| Compound | Space group | Method | Result |
|---|---|---|---|
| orthorhombic Bi$_2$Cu$_2$O$_5$ | Pbcn, #60 | r2SCAN+rVV10 | density 8.73 g/cm^3; formation energy with respect to competing phases 39 meV/atom; atomisation energy per atom 4.15 eV per atom |
| monoclinic HfMo$_2$O$_8$ | C2/c, #15 | r2SCAN+rVV10 | density 6.61 g/cm^3; atomisation energy per atom 6.30 eV per atom |
| MnC6O2N10H8 | Aea2 | r2SCAN+rVV10 | density 2.01 g/cm^3; formation energy with respect to competing phases 203 meV/atom; atomisation energy per atom 4.73 eV per atom |
| orthorhombic Sn$_4$C | Pmma, #51 | r2SCAN | density 6.31 g/cm^3; formation energy with respect to competing phases 359 meV/atom; atomisation energy per atom 3.77 eV per atom; N(E$_F$) 0.44 per eV per atom |
| orthorhombic ZrTa$_2$Zn | Pmma, #51 | r2SCAN | density 11.78 g/cm^3; formation energy with respect to competing phases 66 meV/atom; atomisation energy per atom 5.87 eV per atom; N(E$_F$) 1.03 per eV per atom |
| monoclinic GaHfSbO$_6$ | P2$_1$/c, #14 | r2SCAN+rVV10 | density 8.01 g/cm^3; formation energy with respect to competing phases 47 meV/atom; atomisation energy per atom 5.78 eV per atom |
| orthorhombic Li$_2$Fe$_3$N$_3$ | Cmcm, #63 | r2SCAN | density 4.68 g/cm^3; formation energy with respect to competing phases 76 meV/atom; atomisation energy per atom 4.22 eV per atom |
| trigonal La$_4$O$_5$ | P$\bar{3}$m1, #164 | r2SCAN+rVV10 | density 6.07 g/cm^3; formation energy with respect to competing phases 49 meV/atom; atomisation energy per atom 6.88 eV per atom |
| Cu15Fe3Sc16AlSnO38N | P3 | r2SCAN+U | density 4.66 g/cm^3 |
| rhombohedral Fe$_9$F$_{31}$ | R3, #146 | r2SCAN+U | density 3.41 g/cm^3; formation energy with respect to competing phases 44 meV/atom |
| trigonal CaHg$_2$As$_2$ | P$\bar{3}$m1, #164 | r2SCAN+rVV10 | density 8.12 g/cm^3; formation energy with respect to competing phases 66 meV/atom; atomisation energy per atom 2.43 eV per atom; N(E$_F$) 0.02 per eV per atom |
| CuPtSe2 | P3m1 | r2SCAN+rVV10 | density 8.44 g/cm^3; formation energy with respect to competing phases 269 meV/atom; atomisation energy per atom 3.99 eV per atom; N(E$_F$) 0.54 per eV per atom |